Computed values

two-atom system of uncharged Xe and Ba in free space, lowest electronic state found, relative to the separate atoms | scalar-relativistic r²SCAN (remark: not checked against measurements) | interaction energy (1.4 Å apart): 94.77 eV | interaction energy (1.5 Å apart): 69.80 eV | interaction energy (1.6 Å apart): 51.74 eV | interaction energy (1.8 Å apart): 28.12 eV | interaction energy (2 Å apart): 15.06 eV | interaction energy (2.2 Å apart): 8.083 eV